compound  symmetry  case  functional  result
Al₇Ti  Fm3̄m  neutral Al_{Ti}, supercell size: 32 atoms  TASK  mean density of states in a window of roughly ±0.4 eV centred on E_F 0.480 states/eV per atom
PbS₄Zn₃  Pm3̄m  -  WC  mean density of states in a window of roughly ±0.4 eV centred on E_F 0.161 states/eV per atom
Ag₁₃Pd₃  Amm2  Pt_{Ag} (site 4 of 7), 1 of 26 replaced  GGA-PBEsol  mean density of states in a window of roughly ±0.4 eV centred on E_F 0.289 states/eV per atom
Ir₃Ru₃V₂  Pm  neutral vanadium antisite on the ruthenium site (site 1 of 3), supercell size: 32 atoms  r²SCAN+SOC  mean density of states in a window of roughly ±0.4 eV centred on E_F 0.865 states/eV per atom
Ba₃Cu₂O₉Ru  P3̄m1  neutral Ru_{Cu}, supercell size: 30 atoms  r²SCAN  mean density of states in a window of roughly ±0.4 eV centred on E_F 0.404 states/eV per atom; spin polarisation of the electronic states near the Fermi level 40.04 %; M_tot per cell 9.008 μB; maximum site-projected spin moment 1.532 μB
CaRhGa3  I4mm  neutral Ga vacancy (8-fold site), 25-atom cell  HSE  mean density of states in a window of roughly ±0.4 eV centred on E_F 0.416 states/eV per atom
AsCaCu  I4₁md  neutral As_{Cu}, supercell size: 30 atoms  HSE03  mean density of states in a window of roughly ±0.4 eV centred on E_F 0.137 states/eV per atom
AgCuGe₂Sr  I4̄m2  neutral V_{Sr}, supercell size: 25 atoms  optB86b-vdW  mean density of states in a window of roughly ±0.4 eV centred on E_F 0.405 states/eV per atom
Ag₃Al₁₀Au₉Cd₂Sr₆  P2  short dopant–dopant distance  HSE  mean density of states in a window of roughly ±0.4 eV centred on E_F 0.403 states/eV per atom
HfSe₆TaZr  -  neutral V_{Hf} in a sheet, supercell size: 36 atoms  r²SCAN-L  mean density of states in a window of roughly ±0.4 eV centred on E_F 0.101 states/eV per atom
Ir₅La₈Ni  I4̄  neutral V_{Ir} (site 1 of 2), supercell size: 28 atoms  BEEF-vdW  mean density of states in a window of roughly ±0.4 eV centred on E_F 0.669 states/eV per atom
1T'-TaTe2  C2/m  Sb substituting for Te (site 3 of 3), 1 in 18  rVV10  mean density of states in a window of roughly ±0.4 eV centred on E_F 0.466 states/eV per atom